Q: What does LAK on r2SCAN geometries give for an O atom (neighbours Zn at 1.89 Å (which has 4 O), In at 2.18 Å (5 O), In at 2.20 Å (5 O), In at 2.24 Å (6 O); 2.63 Å from the defect) at interstitial H (charge -1; as H on metal; nearest metals In at 1.8 Å, In at 2.3 Å, Ga at 3.2 Å, Zn at 3.5 Å and Ga at 3.5 Å) in amorphous InGaZnO4 of low density (5.53 g/cm³) (remark: such values missed their lab check; a learned potential made the glass; usually not the lowest form at this charge)?
A: The quadrupole coupling C_Q of ¹⁷O is 0.97 MHz and the field-gradient asymmetry η is 0.58.